Computed values

Ba4Bi2Te (I-42d)
functional: hybrid DFT (HSE06)
theoretical least direct gap: 1.45 eV

α-MnTe (P63/mmc)
functional: r2SCAN+rVV10
bulk modulus: 56 GPa
observed: bulk modulus 54 GPa

Be2ClF7 (Ama2)
functional: r2SCAN+rVV10
formation energy: -2.4 eV per atom

Sr4Sb2Se (I-42d)
functional: DD-r2SCANH with spin-orbit coupling
theoretical band gap: 1.9 eV

CuRhO2 (P6_3/mmc)
functional: r2SCAN+U, Reuss's bound at 300 K
Reuss bulk modulus at 300 K by r2SCAN+U: 165.8 GPa

VO (Cmcm)
functional: Boltzmann equation in the hybrid HSE06
remark: without scattering by spins
ratio of the best direction's lattice thermal conductivity to the worst's at 300 K by the Boltzmann equation in HSE06: 1.27
lattice thermal conductivity in its worst direction at 300 K by the Boltzmann equation in HSE06: 30.57 W/(m K)
mean lattice thermal conductivity in HSE06 at 300 K: 33.6 W/(m K)

GaF3 (R-3c), (11-26) surface
functional: DFT (r2SCAN)
surface energy: 0.9 J/m²

MnZn3(0001) surface (P6_3/mmc)
functional: DFT (r2SCAN)
surface energy: 1.0 J/m²

Co3NiSi8 (Pm-3m)
functional: DFT (r2SCAN)
shear modulus: 86 GPa
Young's modulus: 225 GPa

CsKZn2As2 (P-3m1)
functional: r2SCAN+rVV10
shear modulus: 26 GPa
Young's modulus: 63 GPa

Mg3Cd5Se16 (P1), temperature: 600, bands: hse06, carriers: holes, doping: 19
functional: strained cells' levels (r2SCAN, without spin-orbit coupling)
holes' deformation potential: 1.2 eV

KNbS2 (P63/mmc)
functional: DFT (r2SCAN)
electronic permittivity by r2SCAN: 10.65